DFT results

ZnI2 in P4_2/nmc by r2SCAN+D3(BJ) → average electron effective mass 0.26 m₀
BiAgEu in P6_3/mmc, +3% equibiaxial strain in (0001) by PBE → calculated Eg 0.0 eV
Mo4Nb in R-3m by PET-OMAD-S (machine-learned potential) → bulk modulus B 224 GPa
Cu3TeS3Cl in R3m, +2% biaxial strain in the (0001) plane by PBEsol → out-of-plane strain normal to (0001) -1.429 %
GaAlNP in Pc by PBE → ΔHf -0.4 eV/atom
anhydrite (CaSO4) in Cmcm, uniaxial strain ε = -0.8% along [100] by PBEsol (remark: doubtful) → reciprocal of the direction-averaged inverse hole effective mass 3.414 m₀
W3MoSe8, atomically thin sheet, in-plane strain: +2%, biaxial by PBEsol → calculated smallest direct gap 1.411 eV
BiSbSeTe2, atomically thin sheet by RPBE+D3 → reciprocal of the direction-averaged inverse hole effective mass 0.313 m₀
Ga2SbAs in P-4m2, (100) biaxial strain, ε∥ = +3%, ε⊥ = 0 by LDA → E_strained − E_unstrained 19.29 meV/atom, average in-plane stress (tensile positive) 4.046 GPa
Pt2PdFe in P4/mmm by PET-OMat-S (machine-learned potential) (remark: not the ground state) → bulk modulus B 183 GPa
SnSi2O6 in C2 by PBEsol → crystallographic density Dx 3.538 g/cc, average nearest-neighbour interatomic distance 1.659 Å, cell length a 9.201 Å, length of lattice vector b 4.864 Å, c 5.682 Å, angle β between the conventional lattice vectors a and c 90.77 °
PdMn in R-3m by LDA (VWN) (remark: not the ground state) → magnetic moment 2.1 μB per atom
Ag2BaSe2 in I4/mmm, +1% equibiaxial strain in (001) by PBE (remark: without LO-TO splitting) → highest phonon wavenumber at q = 0 (without LO–TO splitting) 152 cm-1
LaH2F in P6/mmm, uniaxial strain ε = +0.8% along [11-20] by SevenNet-0 (machine-learned potential) → E_strained − E_unstrained 0.336 meV/atom, applied uniaxial stress (σ > 0 for tension) 0.765 GPa
NbTiN2 in P-6m2, at the lattice parameters of TiMoN2 by MS2 → density of electronic states g(E) within roughly 0.2 eV on either side of the Fermi level 0.569 states/eV per atom, average electron speed at the Fermi level 2.606 10⁵ m/s
InLiCl4 in R-3m by PBEsol → average volume per atom 22 Å³ per atom